Simulation summary

EuAg₃Au₂ (Cmmm) by DFT (PBE) => net magnetic moment μ 1.18 μ_B/atom
CoCrS₂Br₂ (Pmm2), freestanding sheet, layer number N = 1 by DFT (r2SCAN) => net magnetic moment μ 0.50 μ_B/atom
GdN (Fm-3m), (001) surface, 4.9 Å film by DFT (PBEsol) => net magnetic moment μ 3.50 μ_B/atom
CoAl (R-3m) by rev-vdW-DF2 => net magnetic moment μ 0.28 μ_B/atom
CoPd₂Ni₃ (Amm2), (010) slab, 5.6-Å-thick slab by DFT (r2SCAN) => net magnetic moment μ 0.84 μ_B/atom
MnS₂ (Pa-3), (001) slab, 10.9-Å-thick slab by DFT (PBEsol) => net magnetic moment μ 0.63 μ_B/atom
FeCoNi (P3m1), (11-20) surface, 6.3 Å film by PW91 => net magnetic moment μ 1.76 μ_B/atom
VCoSi, (110) film, about 12 Å thick (on the ordered crystal's own axes), with Ga for the outermost Si by DFT-LDA => net magnetic moment μ 0.00 μ_B/atom